First-principles data

*AlH(CH3)Cl → *AlHCl + *CH3 on the Al-terminated (100) facet of NiAl / RPBE//rev-vdW-DF2 (remark: this method puts whole depositions too far uphill) / ΔrE for separately adsorbed species -0.29 eV
amorphous In-Ga-Zn-O (In:Ga:Zn = 3:1:2), H atom (neighbours In at 2.09 Å (which has 5 O), In at 2.14 Å (5 O), In at 2.28 Å (5 O); nearest O at 2.62 and 2.63 Å) at an O vacancy holding two H (charge 0; as two H on metals; the missing O was bonded to 4 In; nearest metals In at 2.1 Å, In at 2.2 Å, In at 2.5 Å, In at 2.5 Å and Ga at 3.6 Å) / r2SCAN (remark: such values missed their lab check, which had only other elements; a learned potential made the glass) / nuclear quadrupole coupling constant C_Q of ²H 0.024 MHz / EFG asymmetry parameter η 0.61
sphalerite-type AlN with 2.08% Ca occupancy of the cation sites and 2.08% O occupancy of the anion sites, stress-free, Al47CaN47O SQS supercell, one configuration / r2SCAN+rVV10 (remark: not checked against measurements) / lattice constant a 4.381 Å
Si3H8* → SiH3SiH2SiH2* + H* step on RhSi(011) with Si termination, MnP prototype, axes b < a < c, and 10.1 F per nm² preadsorbed, supercell area of 1.58 nm² / rev-vdW-DF2 (remark: the layer has a lower arrangement that the search missed; the surface itself rearranges; counts from the reactant's rearranged layer; may include a further rebuilding of the surface; a lower path, on which other bonds change too, may exist; the barrier may be too low, as DFT didn't follow the whole path; DFT didn't follow the whole path) / Si-H bond length in the transition state (breaking bond) 2.33 Å / ν‡ (magnitude of the imaginary frequency, fixed slab) 228 cm-1 / net adsorbate charge at the transition state from Bader analysis 0.48 e / ZPE correction to the forward barrier -0.04 eV
2H-MoS2, N incorporated on the S sublattice paired with Nb incorporated on the Mo sublattice, 2H polytype, at the measured lattice, charge -1, Cs symmetry, local vibrational mode: the 2nd highest of 4 / r2SCAN / kinetic energy distribution (KED) fraction for the N atom in the defect 0.92 / fraction of the mode's kinetic energy on a Nb atom 2.03 Å from the defect's N atom 0.03 / polar angle θ of the displacement relative to c (defect N) 87 degrees
WO3(001) (monoclinic, clean surface), ordered monolayer of C6H6O (R-OH → RO* + H*, R = phenyl, H* on a surface anion), coverage 1.84 molecules nm⁻², 1 per surface cell / optB88-vdW on rev-vdW-DF2 geometries (remark: not checked against measurements; protons moved, so the layer isn't quite the equation's product) / average reaction energy per adsorbate (uncoated surface and gas as reference, negative = favourable) -1.36 eV
amorphous InGaO_x (In/Ga = 1/2), Ga atom (bonded to 5 O; 3.33 Å from the defect) at interstitial H (charge -1; as H on metal; nearest metals Ga at 1.5 Å, Ga at 2.5 Å, Ga at 3.0 Å, Ga at 3.1 Å and Ga at 3.3 Å) / r2SCAN (remark: such values missed their lab check; a learned potential made the glass; usually not the lowest form at this charge) / gallium-71 quadrupolar coupling C_Q -19.5 MHz / EFG asymmetry parameter η 0.82
decomposition of surface-bound CH3CH2OH to surface-bound CH3CH2O and H on Rh(111) with 3.0 coadsorbed PF3 per nm², supercell area of 1.01 nm² / RPBE//rev-vdW-DF2 (remark: any barrier to entering the layer is left out) / TS energy vs. gas-phase reactant 1.07 eV
gas-phase dissociative electron attachment e⁻ + PPhCl2 → PPhCl + Cl⁻ / CCSD(T)//ωB97X-D3(BJ) (remark: not checked against measurements) / thermochemical onset at 0 K -0.28 eV
α-cristobalite SiO2(101) with a single-silanol surface concentration of 4.9 × 10¹⁴ cm⁻², reaction La-O-H* + LaCp3 → La-O-La(C5H5)2* + CpH (next cycle's ligand exchange; following O-H* + LaCp3 → O-La(C5H5)2* + CpH and then O-La(C5H5)2* + H2O → O-La(C5H5)(OH)* + CpH and then O-La(C5H5)(OH)* + H2O → O-La(OH)2* + CpH; the grafted La is bonded to two O and two OH of the surface), cell area 1.63 nm² / RPBE//r2SCAN+rVV10 (remark: not checked against measurements; the reference surface relaxed to a lower form; the starting fragment isn't quite the equation's) / reactant Ead (negative for exothermic adsorption) -0.22 eV / overall reaction energy ΔE (isolated reactants → isolated products) -0.14 eV / E(adsorbed products before desorption) − E(separated reactants) 0.20 eV / gaseous product desorption energy -0.34 eV
amorphous InGaO_x (In/Ga = 3/1), O atom (neighbours Ga at 1.87 Å (which has 5 O), Ga at 1.92 Å (4 O), In at 2.33 Å (6 O), In at 2.45 Å (6 O); 1.84 Å from the defect) at an O vacancy (charge +2; the missing O was bonded to 3 In and 1 Ga; nearest metals In at 2.1 Å, Ga at 2.4 Å, In at 2.5 Å, In at 2.7 Å and Ga at 3.3 Å) / LAK ΔSCF on r2SCAN geometries (remark: not checked against measurements; a learned potential made the glass; without the cell's charged background, about 0.2 eV higher per unit of positive charge) / O 1s core-level binding energy shift relative to the O average in the defect-free film 0.57 eV
baddeleyite-type HfO2, N incorporated on the O sublattice paired with Nb incorporated on the Hf sublattice, charge -1, spin 1/2, on the O site with 4 Hf at a mean 2.20 Å, about C1 symmetry, nucleus: O with 3 Hf at 2.13 to 2.25 Å and 1 Nb at 2.17 Å, 2.17 Å from the atom with the most spin / r2SCAN on HSE06 geometries (remark: the sign means little, as η is near 1) / quadrupolar coupling constant χ of oxygen-17 -1.19 MHz
amorphous InZnO_x (In/Zn = 1/5), Zn atom (bonded to 4 O; 3.11 Å from the defect) at an O vacancy with one H 2.7 Å away (charge -1; as H on metal; the missing O was bonded to 4 Zn; the metals nearest to the vacant site are Zn at 1.6 Å, Zn at 1.7 Å, Zn at 1.7 Å, Zn at 2.8 Å and Zn at 3.1 Å) / HSE06 on r2SCAN geometries (remark: such values missed their lab check; a learned potential made the glass; metals trap two of the electrons, and in HSE06 such forms are almost never as stable as charge +1) / C_Q(⁶⁷Zn) 14.6 MHz
amorphous GaZnO_x (Ga/Zn = 1/2), H atom (neighbours Ga at 1.68 Å (which has 3 O), Zn at 1.75 Å (3 O); nearest O at 2.79 and 2.98 Å) at an O vacancy holding one H (charge +1; as H on metal; the missing O was bonded to 1 Ga and 2 Zn; nearest metals Ga at 1.8 Å, Zn at 1.9 Å, Zn at 2.6 Å, Zn at 3.4 Å and Ga at 3.4 Å) / HSE06 on r2SCAN geometries (remark: such values missed their lab check, which had only other elements; a learned potential made the glass) / nuclear quadrupole coupling constant C_Q of ²H 0.073 MHz / EFG asymmetry parameter η 0.27
amorphous GaZnO_x (Ga/Zn = 5/1), Ga atom (with a share of the trapped electrons; neighbours O at 1.95, 1.96, 2.00 and 2.05 Å; nearest metal Ga at 2.46 Å; 1.81 Å from the defect) at an O vacancy (charge 0; the missing O was bonded to 3 Ga and 1 Zn; nearest metals Ga at 1.6 Å, Ga at 1.8 Å, Ga at 2.1 Å, Zn at 2.7 Å and Ga at 3.5 Å) / HSE06 ΔSCF on r2SCAN geometries (remark: not checked against measurements; a learned potential made the glass) / Ga 2p core-level binding energy shift relative to the Ga average in the defect-free film -0.50 eV
Ge, substitutional Al impurity paired with a substitutional S impurity, spin state with total moment 1 μB for defect charge 0 and 0 μB for defect charge -1 / HISS (remark: it has rearranged away from the named sites; one vibration describes it poorly; such barriers missed their lab check, and real ones can be far lower) / classical electron capture barrier at charge 0 from the configuration coordinate diagram 0.04 eV / Marcus barrier for electron capture in charge state 0 0.04 eV / Marcus hole-capture barrier, q = -1 0.07 eV